Calculated properties

With DFT (r2SCAN), we obtain for STeTlY (space group R3m, rhombohedral) a theoretical density of 6.092 g cm⁻³, a mean nearest-neighbour (NN) spacing of 2.971 angstrom, an a of 4.221 angstrom, a c-axis lattice parameter of 24.00 angstrom and a mean distance d_avg of the 7 nearest atoms from the Tl site of 3.484 angstrom.

Calculations on BGa2InP4 (space group R3m, rhombohedral) with DFT (r2SCAN) yield a theoretical density of 4.159 g cm⁻³, a mean nearest-neighbour (NN) spacing of 2.244 angstrom, an a of 3.782 angstrom, a c-axis lattice parameter of 37.60 angstrom and an average distance from the P site to its first coordination shell of 2.306 angstrom.

With r2SCAN+rVV10, we obtain for TaMn3S8 (space group R-3m) a theoretical density of 4.334 g cm⁻³, a mean nearest-neighbour (NN) spacing of 2.376 angstrom, an a of 6.783 angstrom, a c-axis lattice parameter of 17.37 angstrom, an average distance between Mn and its 6 nearest neighbours of 2.372 angstrom and an average distance between Ta and its 6 nearest neighbours of 2.436 angstrom.

Calculations on Al4As2BSb3 (space group R3m, rhombohedral) with DFT (r2SCAN) yield a theoretical density of 4.196 g cm⁻³, a mean nearest-neighbour (NN) spacing of 2.455 angstrom, an a of 4.131 angstrom, a c-axis lattice parameter of 50.92 angstrom and a mean distance d_avg of the 4 nearest atoms from the B site of 2.368 angstrom.

Calculations on Zr5MoSi4 (zirconium molybdenum silicide) (space group P4/m, tetragonal) with DFT (r2SCAN) yield a theoretical density of 6.160 g cm⁻³, a mean nearest-neighbour (NN) spacing of 2.604 angstrom, an a of 6.915 angstrom, a c-axis lattice parameter of 3.745 angstrom and a mean distance d_avg of the 4 nearest atoms from the Mo site of 2.718 angstrom.

Calculations on magnesium orthogermanate (Mg2GeO4) (space group Fddd, orthorhombic) with DFT (r2SCAN) yield a theoretical density of 3.970 g cm⁻³, a mean nearest-neighbour (NN) spacing of 1.824 angstrom, an a of 5.989 angstrom, a b-axis length of 9.597 angstrom, a c-axis lattice parameter of 10.78 angstrom and a shortest interatomic distance involving Mg of 1.991 angstrom. When Mg2GeO4 (olivine, Pnma) is measured, the density is 4.029 g/cm³ (single crystal, 298 K).

Calculations on O8PbSi2Sn (space group Cmm2, orthorhombic) with DFT (r2SCAN) yield a theoretical density of 6.916 g cm⁻³, a mean nearest-neighbour (NN) spacing of 1.837 angstrom, an a of 6.332 angstrom, a b-axis length of 6.419 angstrom, a c-axis lattice parameter of 6.026 angstrom and a mean distance d_avg of the 6 nearest atoms from the Pb site of 2.119 angstrom.

With DFT-PBEsol, we obtain for Sr2Ni3 intermetallic (space group Immm, orthorhombic) a theoretical density of 5.992 g cm⁻³, a mean nearest-neighbour (NN) spacing of 2.660 angstrom, an a of 4.202 angstrom, a b-axis length of 5.050 angstrom, a c-axis lattice parameter of 9.175 angstrom and an average distance from the Ni site to its first coordination shell of 2.754 angstrom.